Ba2Nb5O9 (P4/mmm), Lu_Ba defect, 1 in 4 | HSE06 | density of states N(E) averaged over approximately EF ± 0.4 eV 0.162 states/eV per atom
Y2BiO2 (I4/mmm), S_O defect, 1 in 10 | OFR2 | density of states N(E) averaged over approximately EF ± 0.4 eV 0.141 states/eV per atom
Y2Cu3Zn4Al (P-4m2) | r²SCAN | density of states N(E) averaged over approximately EF ± 0.4 eV 0.498 states/eV per atom
TaSn2Se6, Se_Sn^{0} defect in a sheet, 27-atom cell | r²SCAN | density of states N(E) averaged over approximately EF ± 0.4 eV 0.277 states/eV per atom
Ba2AuAg3Sn4 (P-4m2), v_Ba^{0} defect, 30-atom cell | r²SCAN | density of states N(E) averaged over approximately EF ± 0.4 eV 0.477 states/eV per atom
AgCu2 (I4/mmm) | WC | density of states N(E) averaged over approximately EF ± 0.4 eV 0.300 states/eV per atom
ZrIr3B4 (P63/m), Hf_Zr defect, 25% Hf | PBEsol | density of states N(E) averaged over approximately EF ± 0.4 eV 0.274 states/eV per atom
PtNi2Cu3Al6 (I4mm), In substituting for Al (next to 6 Al, 2 Cu, 4 Ni and 2 Pt), 16.7% In | rVV10 | density of states N(E) averaged over approximately EF ± 0.4 eV 0.281 states/eV per atom
ZrI2Cl (Ama2), Hf_Zr defect, 1 in 8 | optB88-vdW | density of states N(E) averaged over approximately EF ± 0.4 eV 0.602 states/eV per atom
Rh3In3Ga (R-3m) | LDA (VWN) | density of states N(E) averaged over approximately EF ± 0.4 eV 0.515 states/eV per atom
ZrTi3Au4 (P4mm), v_Zr^{0} defect, 32-atom cell | r²SCAN | density of states N(E) averaged over approximately EF ± 0.4 eV 0.694 states/eV per atom
CoIn8 (P31m), Mg_In defect (next to 9 In), 1 in 24 | HSE06 | density of states N(E) averaged over approximately EF ± 0.4 eV 0.400 states/eV per atom
Pd2AgSn4 (R-3m), As_Sn defect (10-fold site), 1 in 16 | optPBE-vdW | density of states N(E) averaged over approximately EF ± 0.4 eV 0.397 states/eV per atom
Ti2Zr2MoC5 (R3m), Zr_Ti^{0} defect (site 2 of 2), 40-atom cell | PBEsol | density of states N(E) averaged over approximately EF ± 0.4 eV 0.257 states/eV per atom
TiMo3N4 (P63/mmc) | HSE12s | density of states N(E) averaged over approximately EF ± 0.4 eV 0.393 states/eV per atom
Ba2SrGa (P4/mmm), La_Ba defect, 1 in 16 | BEEF-vdW | density of states N(E) averaged over approximately EF ± 0.4 eV 1.097 states/eV per atom
SrLaIr4Ge4 (P4/mmm) | vdW-DF2 | density of states N(E) averaged over approximately EF ± 0.4 eV 0.391 states/eV per atom
Au5Zn2 (C2/c) | r²SCAN | density of states N(E) averaged over approximately EF ± 0.4 eV 0.249 states/eV per atom
La5Ir2Sn (Fmmm), Al substituting for Sn, 1 in 4 | r²SCAN | density of states N(E) averaged over approximately EF ± 0.4 eV 0.916 states/eV per atom
Hf2MnFe3 (R-3m) | HISS | density of states N(E) averaged over approximately EF ± 0.4 eV 0.303 states/eV per atom | spin polarization ratio near the Fermi energy -6.82 % | maximum local spin moment 3.296 μ_B
HgGeSe (P3m1) | WC | density of states N(E) averaged over approximately EF ± 0.4 eV 0.239 states/eV per atom
Sn5Ge2Si3 (Imm2) | PBEsol | density of states N(E) averaged over approximately EF ± 0.4 eV 0.138 states/eV per atom
Co2AuS4 (I41/amd), neutral Co vacancy, 28-atom cell | optB88-vdW | density of states N(E) averaged over approximately EF ± 0.4 eV 0.559 states/eV per atom
Mn4Pd5Ag (P4/mmm) | r2SCAN-L (remark: not the ground state) | density of states N(E) averaged over approximately EF ± 0.4 eV 0.387 states/eV per atom | spin polarization ratio near the Fermi energy -30.96 % | maximum local spin moment 4.068 μ_B
Ca2Ta2Ni11Pd (I4/mmm) | N12 | density of states N(E) averaged over approximately EF ± 0.4 eV 0.789 states/eV per atom | excess enthalpy over a mechanical mixture of P4/mmm CaTaPd6 and P4/mmm CaTaNi6 37.87 meV atom⁻¹
Sn5GeSi2C4 (P1) | r²SCAN | density of states N(E) averaged over approximately EF ± 0.4 eV 0.142 states/eV per atom | excess enthalpy over a mechanical mixture of Cm Ge3SiC2 and Cm Sn3SiC2 32.97 meV atom⁻¹
BaRh2Ge2 (I4/mmm), As substituting for Ge, 25% As | r²SCAN | density of states N(E) averaged over approximately EF ± 0.4 eV 0.380 states/eV per atom
Ba3Ta2O7 (I4/mmm), Nb_Ta defect, 25% Nb | optB86b-vdW | density of states N(E) averaged over approximately EF ± 0.4 eV 0.255 states/eV per atom
Pd7SnP2Te2 (I4/mmm), Cl_Te defect, 1 in 4 | r2SCAN+SOC (remark: doubtful: the average over energy may be far from the value at the Fermi level itself, and can even change the other way) | density of states N(E) averaged over approximately EF ± 0.4 eV 0.384 states/eV per atom
TaNb6In (Pm-3), v_Ta^{0} defect, 32-atom cell | SOGGA | density of states N(E) averaged over approximately EF ± 0.4 eV 1.102 states/eV per atom
Ti4CN3 (Cmmm) | HSE06 | density of states N(E) averaged over approximately EF ± 0.4 eV 0.288 states/eV per atom
GaAlNAs (P2221), Sb_As defect, 1 in 8 | r²SCAN | density of states N(E) averaged over approximately EF ± 0.4 eV 0.139 states/eV per atom